DFT results

Q: What does r²SCAN+rVV10 give for one Sr atom on free-standing monolayer 1H-MoSe2 with one Mo vacancy (remark: this method missed its lab check)?
A: The adsorption energy at the most stable site, relative to the isolated atom (positive = bound) is 5.15 eV, the penetration transition-state energy vs. free atom is -3.50 eV, the energy at the most stable site relative to bulk Sr is -3.17 eV, the energy relative to bulk Sr at the transition state for passing through is -1.52 eV, the most favorable site energy, adatom on the perfect sheet as reference is -3.69 eV and the transition-state energy for passing through the sheet, relative to an adatom on the pristine sheet is -2.04 eV.

Q: What does PBEsol on rescaled r²SCAN geometries give for the Mn_Cu–P_Cu defect pair in copper in Fm-3m, No. 225 (108 atoms in the defect-free supercell) (remark: the same calculation in r2SCAN missed its lab check on indium's pairs in Cu and Ag)?
A: The binding energy (most stable structure identified, positive for attraction and negative for repulsion) is 0.115 eV.

Q: What does PBEsol on rescaled r²SCAN geometries give for the substitutional-interstitial Mg-O pair (Mg on the Al site) in aluminum in Fm-3m, No. 225 (3.34 Å pair in a 108-site cell, 2 host atoms common to both first shells, O–Al coordination number 4) (remark: not checked against measurements; may not be converged with the k-mesh)?
A: The E_b (positive if bound) is -0.016 eV.

Task: estimate the PBEsol on rescaled r²SCAN geometries result for the H-O pair, with H interstitial and O substituting off-center for Ni, in nickel monosilicide in Pnma, No. 62 (structure type: MnP, supercell size: 96 sites) (remark: not checked against measurements; may include binding to the vacancy beside O).
Answer: binding energy (most stable structure identified, positive for attraction and negative for repulsion) 0.398 eV